DFT results

According to r2SCAN+rVV10, Ba₃NiSb₂O₉ [P3̄m1] has a max. atomic spin moment ms of 1.710 μ_B.